Calculated properties

monoclinic Ca₂IrTaO₆ [P2₁/c] was studied in PBEsol, where its mass per unit volume equals 7.83 g/cm3 and its energy relative to competing phases equals 60 meV/atom.
tetragonal Nb₉AuIn [I4mm] was studied in r²SCAN, where its mass per unit volume equals 9.49 g/cm3, its cohesive energy of the solid equals 5.85 eV per atom and its electronic density of states at the Fermi level N(E_F) equals 0.775 per eV per atom.
tetragonal RaAcFe₂O₅ [P4/mmm] was studied in r²SCAN, where its mass per unit volume equals 8.36 g/cm3, its energy relative to competing phases equals 32 meV/atom and its cohesive energy of the solid equals 5.63 eV per atom.
Within r²SCAN, tetragonal Sc₅Fe₂Bi [P4/mmm] is found to have a mass per unit volume of 5.73 g/cm3, an energy relative to competing phases of 114 meV/atom, a cohesive energy of the solid of 4.16 eV per atom and an electronic density of states at the Fermi level N(E_F) of 0.35 per eV per atom.
cubic MgHf₂Os [Fm3̄m] was studied in r²SCAN, where its mass per unit volume equals 12.85 g/cm3, its energy relative to competing phases equals 106 meV/atom, its cohesive energy of the solid equals 5.92 eV per atom and its electronic density of states at the Fermi level N(E_F) equals 0.42 per eV per atom.
Within r²SCAN, Hf3InC2 [P63/mmc] is found to have a mass per unit volume of 11.74 g/cm3, an energy relative to competing phases of -9 meV/atom, a cohesive energy of the solid of 7.05 eV per atom and an electronic density of states at the Fermi level N(E_F) of 0.23 per eV per atom.